First-principles data

[LDA] orthorhombic ordered PdGe₀.₅Si₀.₅ (Pmn2₁), (100) surface plane, d_slab = 6.9 Å: E_vac − EF = 4.83 eV
[r²SCAN] rhombohedral Zr₃NbC₄ (R3̄m), (112̄0) surface plane, d_slab = 4.9 Å: E_vac − EF = 3.55 eV
[HSE06] NiCu2 (Fm-3m), (110) surface, 11.3 Å film: E_vac − EF = 4.76 eV
[PBEsol] WC-type NbN, (112̄0) surface plane, d_slab = 10.4 Å: E_vac − EF = 4.12 eV; vs measured: NbN (phase not stated): work function = 3.92 eV
[LDA] monoclinic AsNbS₄ (Cm), 2D sheet, thickness 1 layer (remark: doubtful): E_vac − EF = 6.03 eV
[r²SCAN] tetragonal Hf₄N₃ (I4/mmm), (100) surface plane, d_slab = 6.7 Å: E_vac − EF = 2.72 eV
[optB86b-vdW] 1T-TiSe2 (P-3m1), sheet, 2 layers: E_vac − EF = 5.49 eV
[vdW-DF2] L10 NiZn, (110) surface plane, d_slab = 7.7 Å: E_vac − EF = 4.36 eV